1. Rb2HOBr (P21/m), (010) surface, 11.0 Å film: DFT-PBEsol IP 4.45 eV
2. K4Cu2SbBi (No. 38), Sn_{Sb}, on 1 of 4 sublattice sites: DFT-HSE06 computed largest gap near E_F 0.377 eV, computed highest occupied to lowest unoccupied eigenvalue gap 0.000 eV
3. Ir7Ga (No. 225), V_{Ga} (q = 0), 32-atom host supercell: DFT-PBEsol (remark: doubtful) DOS within ~0.4 eV of E_F 0.842 states/eV per atom
4. (1 1 0)-oriented ordered W0.625Mo0.375 surface (No. 123), 4.4 Å slab: r2SCAN+SOC (remark: doubtful) DOS within ~0.2 eV of E_F 0.812 states/eV per atom
5. Sb2STe2 (No. 166), 2D slab, 2L: r2SCAN+rVV10 m_e* 0.10 m0
6. CdHg2Zn2Te5 (No. 5): Stillinger-Weber (force field) mean atomic volume 31.5 Å³/atom
7. SrMg5Bi4 (No. 164), V_{Bi} (q = 0) (4-fold site), 40-atom host supercell: DFT-r2SCAN mean outward NN displacement Δr around the defect -0.103 angstrom, maximum host-atom displacement 0.163 angstrom
8. SrMg3ZnO5 (No. 8): MACE-MPA-0 (machine-learned potential) mean atomic volume 11.6 Å³/atom